With r²SCAN, we obtain for an O atom (bonded to 4 Zn; 3.61 Å from the defect) at interstitial H (charge -1; as H on metal; nearest metals Zn at 1.7 Å, In at 1.9 Å, Zn at 2.2 Å, Zn at 3.3 Å and Zn at 3.3 Å) in a-In–Ga–Zn–O with cation ratio In:Ga:Zn = 5:1:6 (remark: such values missed their lab check; a learned potential made the glass; usually not the lowest form at this charge; the sign means little, as η is near 1) a nuclear quadrupole coupling constant C_Q of ¹⁷O of 1.38 MHz and an asymmetry parameter η of the electric field gradient tensor of 0.92.